Calculated properties

| Compound | Space group | System | Theory | Remark | Result |
|---|---|---|---|---|---|
| MoSe3TeW | P1 | +2% uniaxial strain along [001] | rVV10 | doubtful: it relaxed to a cell whose proportions differ from the given one's by over 8% | hole mass (harmonic mean over directions) 1.017 m_e; energy relative to the unstrained cell 3.804 meV/atom; uniaxial stress, positive in tension 2.650 GPa |
| CoPd2Si6 | I4/mmm | - | LDA | - | density of states within about 0.2 eV of the Fermi level 0.224 states/eV per atom |
| AlAsInP | Pmm2 | on the lattice of InAlPSb | GGA-PBE | - | shear modulus (Hill average) 31.69 GPa; Young's modulus (Hill average) 73.58 GPa; Poisson's ratio (Hill average) 0.161; longitudinal speed of sound in a polycrystal 4.606 km/s; transverse speed of sound in a polycrystal 2.928 km/s |
| Nb3Ti5 | Pm | - | r²SCAN | doubtful: it includes the strain energy of another functional's geometry | formation energy 0.1 eV per atom |